[GGA-PBEsol] Mg₂Ir₃Zn₃ [Amm2]: atomic volume = 14.7 Å³/atom
[HISS+SOC] IrPt(100) [P4/nmm], slab thickness = 5.5 Å (remark: doubtful: it includes the strain energy of another functional's geometry): specific surface energy = 2.46 J/m^2
[r2SCAN meta-GGA] Rb₂LiIrH₆ [P3̄m1]: average electron effective mass = 1.09 m0
[HSE06 hybrid DFT] Y8Sb3Te4S [R-3m], W substituting for Sb, 1 in 6: substitutional energy = 6.02 eV
[r2SCAN meta-GGA] YNbIr2Sb2 [Pmn21], (100) surface, 8.9 Å film (remark: doubtful: the gap is so narrow that the bands may be crossed or inverted): calculated E_gap = 0.08 eV
[r2SCAN meta-GGA] Pd₅AuIn₆(001) [P2/m], slab thickness = 20.9 Å: DOS near EF (about ±0.2 eV) = 0.329 states/eV per atom
[DFT-LDA] ZnTa₂O₆ [P4₂/mnm], bismuth on the tantalum site, 1/8 substitution (remark: doubtful: it includes the strain energy of another functional's geometry): substitutional energy = 7.64 eV
[rMS-RPBEl] Ta3Ti2VC6 [P-1], neutral H interstitial, 24-atom cell, from the pure elements (remark: doubtful: it includes the strain energy of another functional's geometry): formation energy E_f = 1.51 eV
[MVS] Ca2SiO4 [C2/c], (001) surface, 11.9 Å film: ionization potential (IP) = 6.87 eV
[r2SCAN+rVV10] LuCuO₂(112̄0) [R3̄m], slab thickness = 6.8 Å: CBM depth below vacuum = 2.03 eV
[r2SCAN meta-GGA] Ge₁₁Si [R3], neutral germanium-site vacancy (site 6 of 7), supercell of 48 atoms: average outward displacement of the defect's nearest neighbors = -0.283 Å, maximum host-atom displacement = 0.430 Å
[HSE06 hybrid DFT] NbW₂Mo [Fm3̄m]: formation energy per atom = -0.05 eV/atom
[HSE06 hybrid DFT] W₃VS₅Se₃ [Pm], neutral selenium-site vacancy (site 1 of 3), relative to the pure elements, supercell of 24 atoms (remark: doubtful: it includes the strain energy of another functional's geometry): formation energy E_f = 3.09 eV
[WC] LaPbSbO6 [P312], (11-20) surface, 10.9 Å film (remark: doubtful: it includes the strain energy of another functional's geometry): specific surface energy = 1.06 J/m^2
[GGA-PBEsol] AlZn₂SbO₆ [R3]: bulk elastic modulus = 203 GPa
[GGA-PBEsol] Hf₃CSb [Cmcm] (remark: without LO-TO splitting): highest Γ-point phonon frequency = 606 cm^-1
[GGA-PBEsol] Zr₄N [Pm3̄m], oxygen on the nitrogen site, 1/8 substitution: substitutional energy = -2.09 eV
[optB88-vdW] SnPtSe₄ [C2/m], bismuth on the selenium site (next to 2 Pt and 1 Sn), 1/24 substitution: substitutional energy = 0.87 eV
[r2SCAN meta-GGA] Na₂PbCdCl₆ [R3], neutral chlorine-site vacancy (site 1 of 2), relative to the pure elements, supercell of 30 atoms: formation energy E_f = 3.64 eV
[r2SCAN meta-GGA] Ti₂Ru₅Al₃ [P1̄]: a = 3.040 Å, lattice constant b = 6.717 Å, c-axis length = 6.723 Å
[HSEsol] Li₂TiO₃(010) [C2/c], slab thickness = 8.6 Å: calculated E_gap = 3.70 eV
[PET-OMat-S (machine-learned potential)] ZrMn6AlSn5 [P-6m2]: G_VRH = 69.78 GPa, Hill-averaged Young's modulus = 166.5 GPa, elastic stiffness coefficient c11 = 192.4 GPa, elastic stiffness coefficient c12 = 45.89 GPa, elastic stiffness coefficient c13 = 29.37 GPa, elastic stiffness coefficient c33 = 219.4 GPa
[r2SCAN+D3(BJ)] Sc2Se3 [P-3m1], sheet, 2 layers: calculated E_gap = 1.69 eV; vs measured: bulk Sc2Se3 (Fddd): band gap 2.13 eV
[GGA-PBEsol] CdSb₆S₈I₄ [P1̄], neutral antimony-site vacancy (site 2 of 3), supercell of 38 atoms: average outward displacement of the defect's nearest neighbors = -0.191 Å, maximum host-atom displacement = 0.799 Å
[PBEsol+DMFT] Ca2CrNbO6 [P21/c], (010) surface, 5.5 Å film (remark: not the ground state): largest screened d-shell local moment in the paramagnetic phase = 2.854 Bohr magnetons, maximum equal-time d-shell moment = 3.007 Bohr magnetons
[HSE06 hybrid DFT] YS₂(010) [C2/m], slab thickness = 6.4 Å: mean NN distance = 2.473 Å, distance between the top and bottom atomic planes of the slab = 4.489 Å, shortest interatomic distance d_min = 2.051 Å
[HSE06 hybrid DFT] LaScGa2 [P4/mmm]: DOS near EF (about ±0.4 eV) = 0.452 states/eV per atom, G_VRH = 37.79 GPa, Hill-averaged Young's modulus = 95.51 GPa, elastic stiffness coefficient c11 = 87.51 GPa, elastic stiffness coefficient c12 = 60.68 GPa, elastic stiffness coefficient c13 = 48.28 GPa
[optB88-vdW] MoW₄Al [C2/m] (remark: doubtful: it includes the strain energy of another functional's geometry): mixing enthalpy with respect to C2/m Mo₅Al and C2/m W₅Al = 19.26 meV atom⁻¹
[SevenNet-0 (machine-learned potential)] LaBiO₄ [I4₁/a]: formation energy per atom = -2.01 eV/atom
[MACE-MPA-0 (machine-learned potential)] TaNb₃Cr₄B₈ [Cm]: G_VRH = 168.7 GPa, Hill-averaged Young's modulus = 421.7 GPa, highest Γ-point phonon frequency of the simulation cell = 738.5 cm^-1, mixing enthalpy with respect to Amm2 NbCrB₂ and Amm2 TaCrB₂ = -1.079 meV atom⁻¹, VRH Poisson's ratio = 0.250, polycrystalline P-wave velocity = 8.056 km s⁻¹
[r2SCAN+SOC] CaPtPdAl₂ [P4/nmm], neutral calcium self-interstitial, supercell of 30 atoms: DOS near EF (about ±0.4 eV) = 0.417 states/eV per atom
[HSE06 hybrid DFT] MnNb₂S₆ [C2/m], isolated sheet, 2 ML (remark: not the ground state): total magnetic moment per atom = 0.33 Bohr magnetons per atom